First-principles data

formula & symmetry & case & theory & remark & result \\
\hline
(0 0 1) V3Zn2N surface & P4132, no. 213 & 4.9 Å thick film & r²SCAN & - & γ_surf 2.79 J m-2 \\
(1 1 0) W4Rh5Zn surface & P4/mmm, no. 123 & 5.8 Å thick film & HSE & doubtful: it includes the strain energy of another functional's geometry & γ_surf 3.16 J m-2 \\
Pd8Au3 & - & thin film exposing the (100) face, around 8 Å thick, {510} surface in the parent cubic setting, substitutional Ni on the outermost Pd sites & r²SCAN & - & work function Φ 4.88 eV \\
Co5NiS8 & I-4m2, no. 119 & - & r²SCAN & - & electronic DOS in a window of about ±0.4 eV centered on the Fermi energy 0.590 states/eV per atom \\
(1 1 0) Co3Ni2Al5 surface & P4/mmm, no. 123 & 8.0 Å thick film & HSE & - & calculated energy gap 0.00 eV \\
Hf3NbCN2 & I4mm, no. 107 & - & MACE-MPA-0 (machine-learned potential) & - & B_0 237 GPa \\
HfRuNiSi2 & I-4m2 & (100) surface, 5.7 Å film & TM & - & electronic DOS in a window of about ±0.2 eV centered on the Fermi energy 0.770 states/eV per atom \\
Zr2Sn3S3Se7 & Cm, no. 8 & Vac_{S}× (next to 1 Sn and 2 Zr), 30-atom cell, chemical potentials of the pure elements & r2SCAN+D3(BJ) & - & formation enthalpy 2.55 eV \\
LiGaO2 & I-42d & neutral Li vacancy, 32-atom cell, from the pure elements & vdW-DF & doubtful: it includes the strain energy of another functional's geometry & formation enthalpy 5.34 eV \\
beta-ZnP2 & P21/c & Al substituting for Zn (site 1 of 2), 1 in 8 & GGA-PBEsol & - & energy of substitution 0.29 eV \\
Hf2Ti2NiPd & Pmn21 & - & r²SCAN & - & V/N 17.4 A^3/atom \\
Ta2CoAl3 & R-3m, no. 166 & W_{Ta}, on 1 of 8 sublattice sites & GGA-PBEsol & - & energy of substitution 0.38 eV \\
Zr6CN2 & P-31m, no. 162 & C_{i}×, 27-atom cell, chemical potentials of the pure elements & HSE & doubtful: it includes the strain energy of another functional's geometry & formation enthalpy -2.24 eV \\
K2BrClF2 & Fmm2, no. 42 & - & HSE & - & calculated energy gap 3.89 eV \\
NiPd2Si4 & C2/m, no. 12 & - & GGA-PBEsol & - & V/N 14.4 A^3/atom \\
Mg3ScRu2Ir2Zn4 & Cm, no. 8 & - & GGA-PBEsol & - & electronic DOS in a window of about ±0.4 eV centered on the Fermi energy 0.525 states/eV per atom; ΔE_mix vs. Amm2 Mg2RuIrZn2 and Amm2 Sc2RuIrZn2 -25.85 meV per atom \\
Zr3Ti2Pt3 & P63/mcm & neutral Zr interstitial, 32-atom cell, from the pure elements & PET-MAD-S 1.6 (machine-learned potential) & - & formation enthalpy 2.56 eV \\
(1 0 0) TaTi2Si3 surface & P2/m, no. 10 & 8.4 Å thick film & r2SCAN+SOC & - & electronic DOS in a window of about ±0.2 eV centered on the Fermi energy 0.692 states/eV per atom \\
Ti3ZnN & P63/mmc, no. 194 & N_{Zn}×, 30-atom cell, chemical potentials of the pure elements & r²SCAN & - & formation enthalpy 0.56 eV \\
Ge2STe & P21/m & (110) surface, 9.9 Å film & LDA & - & electron affinity (EA) 4.50 eV \\
ThTlTe2Br & P21/m & - & N12-SX & - & calculated direct band gap 2.076 eV \\
Cu3Sn & I4/mmm, no. 139 & Vac_{Cu}× (site 1 of 2), 32-atom host supercell & r²SCAN & - & electronic DOS in a window of about ±0.4 eV centered on the Fermi energy 0.249 states/eV per atom \\
Sn2Si5C2Ge5 & P1, no. 1 & Vac_{C}× (next to 3 Si and 1 Sn), 28-atom host supercell & r²SCAN & - & electronic DOS in a window of about ±0.4 eV centered on the Fermi energy 0.184 states/eV per atom \\
SnSO & P213, no. 198 & - & SevenNet-0 (machine-learned potential) & - & V/N 16.2 A^3/atom \\
NbZn2Ga & P4/mmm, no. 123 & Nb_{Ga}×, 32-atom cell, chemical potentials of the pure elements & r2SCAN+SOC & - & formation enthalpy 1.75 eV \\
TaRe3S4Te4 & R3m, no. 160 & P_{Te} (next to 3 Re), on 1 of 16 sublattice sites & GGA-PBEsol & - & electronic DOS in a window of about ±0.4 eV centered on the Fermi energy 0.399 states/eV per atom \\
(1 0 0) YPd5Al2 surface & I4/mmm, no. 139 & 10.2 Å thick film & r²SCAN & - & γ_surf 1.64 J m-2 \\
Ag2CdSiSe2Te2 & Fmm2, no. 42 & - & r²SCAN & - & lattice parameter a 8.495 angstrom; b 8.750 angstrom; unit cell dimension c 12.31 angstrom \\
Zr2TiNi9 & P4/mmm, no. 123 & - & r²SCAN & doubtful: the average over energy may be far from the value at the Fermi level itself, and can even change the other way & electronic DOS in a window of about ±0.4 eV centered on the Fermi energy 0.764 states/eV per atom \\
Sc2IrNi3 & R-3m & neutral Ni vacancy, 24-atom cell & r2SCAN+rVV10 & - & electronic DOS in a window of about ±0.4 eV centered on the Fermi energy 0.854 states/eV per atom \\
HgIn4As4Se & R3m & - & GGA-PBEsol & - & arithmetic mean of the Voigt and Reuss shear moduli 23.70 GPa; Hill Young's modulus E_H 62.11 GPa; single-crystal elastic constant C11 90.74 GPa; single-crystal elastic constant C12 37.94 GPa; single-crystal elastic constant C13 33.51 GPa \\
BaSrCa2Pt & P2/m, no. 10 & Zr_{Ca}, on 1 of 12 sublattice sites & MGGAC & - & electronic DOS in a window of about ±0.4 eV centered on the Fermi energy 0.757 states/eV per atom \\